[GGA-PBE] NbMoCo6 (space group P-6m2): ΔHf = -0.13 eV/atom
[PET-OMat-S (machine-learned potential)] Mn2IrCo (space group C2/m), +3% biaxial strain in the (001) plane, other dimensions held (remark: not the ground state): elastic strain energy = 12.57 meV/atom, mean biaxial stress (tension positive) = 6.436 GPa
[GGA-PBEsol] rock salt lithium hydride, -1% isotropic strain within the (111) plane: εs = 13.6; vs observed: unstrained LiH (Fm-3m): static permittivity = 13.2 (298 K, 6Li isotope)
[RPBE] silicon-XII (remark: without LO-TO splitting): highest Γ-point phonon frequency = 464 cm^-1; vs observed: Si (Fd-3m): highest zone-centre phonon = 520 cm⁻¹ (Raman scattering)
[PW91] K4CrPtF12 (space group R-3m): largest local magnetic moment (spin contribution) = 1.884 μB
[GGA-PBE] Ga2AlAs3 (space group P3m1), -0.8% isotropic strain within the (10-10) plane: calculated band gap = 0.56 eV
[PBE+D3(BJ)] zirconium fluoride (space group Ccce): ΔHf = -3.65 eV/atom; vs observed: ZrF4 (monoclinic, C2/c): formation enthalpy = -1911.3 kJ/mol (298 K)
[MACE-MPA-0 (machine-learned potential)] IrNi3Si4 (space group Pm): bulk elastic modulus = 169 GPa
[DFT-LDA] ZrSi2N4 (space group Pm), ε_[010] = -2.4%, uniaxial: calculated Eg^dir = 1.950 eV
[DFT-LDA] HfTiN2 (space group P4/mmm), in the HfZrN2 lattice: N(E) within ~0.2 eV of EF = 0.446 states/eV per atom, average band velocity magnitude at EF = 6.893 10⁵ m/s, Hill-averaged shear modulus GH = 143.6 GPa, Young's modulus (Voigt–Reuss–Hill average) = 344.4 GPa, c11 = 384.5 GPa, c12 = 112.9 GPa
[r²SCAN] Sr2TiPbO6 (space group I4/m): conduction-band effective mass = 0.39 m_e
[GGA-PBEsol] Sn3Ge2C (space group Imm2): crystal density = 6.040 g/cc, mean distance to the closest neighbouring atom = 2.257 Å, lattice constant a = 4.026 Å, length of lattice vector b = 12.05 Å, cell length c = 5.820 Å, average C-site bond length (4 nearest neighbors) = 2.154 Å
[SevenNet-l3i5 (machine-learned potential)] CoCuAl2 (space group P4/mmm), at 4 gigapascals (remark: doubtful: it relaxed to a cell whose proportions differ from the given one's by over 8%): average volume per atom = 12.5 Å^3/atom
[GGA-PBEsol] Fe2CoPtNi4 (space group Pmmm): lattice constant a = 3.559 Å, length of lattice vector b = 3.594 Å, cell length c = 7.040 Å, crystal density = 11.07 g/cc, mean distance to the closest neighbouring atom = 2.466 Å
[PBE+U] FeAs2O6 (space group Pmna): lattice constant a = 13.36 Å, length of lattice vector b = 4.999 Å, cell length c = 4.749 Å
[r²SCAN+rVV10] In2TeSe (space group R3m): conduction-band effective mass = 0.08 m_e